r²SCAN gives PdIrO4 (P2/m, #10) an average partial charge on palladium by Bader partitioning of 1.48 e, an average partial charge on iridium by Bader partitioning of 1.98 e and an average partial charge on oxygen by Bader partitioning of -0.86 e.
r2SCAN+rVV10 predicts that La5As4Se (I4/mmm) has an atomic volume of 29.1 Å3/atom.
r²SCAN predicts that Ba6PuO8 (Fm-3m) has an enthalpy of formation of -2.93 eV/atom.
r²SCAN predicts that Ca3Y3Si4 (Amm2, #38) has an elastic stiffness constant C44 of 42.2 GPa, an elastic stiffness constant C55 of 50.2 GPa and an elastic stiffness constant C66 of 53.2 GPa.
r²SCAN predicts that Zr2Ti3Nb2 (C2/m, #12) has an atomic volume of 19.2 Å3/atom.
r²SCAN predicts that Ag5ZnAl6 (C2/m) has an enthalpy of formation of -0.01 eV/atom.
r²SCAN gives KScS2 (R-3m, #166) a 3p-projected electron count per K site in the occupied bands of 6.0, a K 3p-band center vs. VBM (occupied states) of -13.23 eV, a 3d-projected electron count per Sc site in the occupied bands of 1.6, a 3p-projected electron count per S site in the occupied bands of 5.0 and a S 3p-band center vs. VBM (occupied states) of -1.83 eV.
r2SCAN+rVV10 gives C15H16N4O4 (C2221, #20) a DOS effective mass md* of the conduction band of 6.4 m_0, a Nc at 300 K of 4.1e+20 cm⁻³, an energy offset of the second conduction band from the first of 0.00 eV, a mh* of 8.2 m_0, a hole density-of-states effective mass of 11 m_0 and a VB effective density of states at 300 K of 8.9e+20 cm⁻³.
r²SCAN gives Nd2Zn6Ge3 (P-62m, #189) a bare intraband plasma frequency ħω_p of 1.86 eV, a minimum Drude plasma frequency over polarization directions of 1.69 eV, a lowest plasmon frequency of 14.35 eV, a solar absorptance of an opaque sample of 43 %, a daylight transmittance of a 10 nm film of 10 % and a width of the hyperbolic frequency range of 0.00 eV.
r2SCAN+rVV10 predicts that BaSnAs2 (I4/mcm) has a mean Bader basin volume V_Bader of Ba of 25.9 Å3, a mean Bader basin volume V_Bader of Sn of 23.1 Å3 and a mean Bader basin volume V_Bader of As of 31.7 Å3.
r²SCAN gives Cs2Pb2Si2O7 (P-3m1) an atomic volume of 18.8 Å3/atom.
r²SCAN predicts that YFePd6 (P4/mmm, #123) has a DOS at the Fermi level of 0.55 per eV per atom.
r2SCAN+rVV10 gives CsHgRuCl6 (P312) a shortest Ru–Cl distance of 2.36 angstrom, a shortest Hg–Cl distance of 2.69 angstrom and a shortest Cs–Cl distance of 3.41 angstrom.
r2SCAN+U predicts that CoMnSc2O6 (P21/c) has a dE_g/dP of 15.0 meV/GPa, a calculated derivative of the band gap with respect to ln V of -2.67 eV, a calculated change in the smallest direct energy gap per unit volumetric strain of -3.49 eV, a d(log moment)/d(log volume) of 0.18 and a modulus of hydrostatic compression of 178 GPa.
r²SCAN predicts that Ca2(O2)F2 (C2/m, #12) has an electron effective mass along the b axis of 0.40 m_0, an electron effective mass in a direction tilted 13 degrees from the c axis of 2.7 m_0 and an electron effective mass at 13° from the normal to the bc plane of 7.3 m_0.
r²SCAN predicts that Sc2ZrNiIr2Al3 (Amm2, #38) has a bare intraband plasma frequency ħω_p of 4.08 eV, a minimum Drude plasma frequency over polarization directions of 2.48 eV, a lowest plasmon frequency of 16.18 eV, a solar absorptance of an opaque sample of 40 %, a daylight transmittance of a 10 nm film of 20 % and a width of the hyperbolic frequency range of 0.00 eV.